crystal & symmetry & system & functional & result \\
\hline
Fe$_{6}$AlSi & P4/mmm, no. 123 & - & r²SCAN-L & average DOS within approximately ±0.2 eV of the Fermi level 0.426 states/eV per atom; spin polarization ratio near the Fermi energy -58.92 %; max. atomic spin moment m$_{s}$ 2.409 Bohr magnetons \\
RhCo$_{3}$Ag$_{3}$Au & P$\bar{4}$m2, no. 115 & - & BEEF-vdW & average DOS within approximately ±0.2 eV of the Fermi level 1.164 states/eV per atom; spin polarization ratio near the Fermi energy -70.87 %; max. atomic spin moment m$_{s}$ 1.844 Bohr magnetons \\
CuPb$_{5}$ & P4/mmm, no. 123 & - & PBEsol & average DOS within approximately ±0.2 eV of the Fermi level 0.430 states/eV per atom \\
Sc$_{2}$FeAg & P4/mmm, no. 123 & - & HSE06 & average DOS within approximately ±0.2 eV of the Fermi level 0.327 states/eV per atom; average Fermi velocity 7.267 10⁵ m/s \\
MnCo4Pt & P2/m & - & TM & average DOS within approximately ±0.2 eV of the Fermi level 0.814 states/eV per atom; spin polarization ratio near the Fermi energy -49.48 %; max. atomic spin moment m$_{s}$ 3.026 Bohr magnetons \\
Sc2Nb2Fe2SiGe3 & Cm & - & SG4 & average DOS within approximately ±0.2 eV of the Fermi level 0.710 states/eV per atom \\
Nb$_{2}$Ti$_{2}$BiSb & I4mm, no. 107 & - & r²SCAN-L & average DOS within approximately ±0.2 eV of the Fermi level 0.729 states/eV per atom \\
LaWO$_{4}$ & Cmmm, no. 65 & - & LDA & average DOS within approximately ±0.2 eV of the Fermi level 0.393 states/eV per atom \\
CuCo$_{2}$Sn$_{2}$ & Pmma, no. 51 & - & r2SCAN & average DOS within approximately ±0.2 eV of the Fermi level 0.440 states/eV per atom; spin polarization ratio near the Fermi energy -5.43 %; max. atomic spin moment m$_{s}$ 0.891 Bohr magnetons \\
C40 TaSi$_{2}$ & P6$_{4}$22, no. 181 & - & MS0 & average DOS within approximately ±0.2 eV of the Fermi level 0.348 states/eV per atom \\
Sc$_{4}$N & Cmce, no. 64 & - & TM & average DOS within approximately ±0.2 eV of the Fermi level 1.746 states/eV per atom \\
MgPt$_{2}$Al & P4/mmm, no. 123 & uniaxial [001] strain of +1%, laterally clamped & MS0 & average DOS within approximately ±0.2 eV of the Fermi level 0.238 states/eV per atom; average Fermi velocity 8.718 10⁵ m/s; strain energy 1.148 meV atom⁻¹; stress along the uniaxial loading direction (positive for tension) 2.353 GPa \\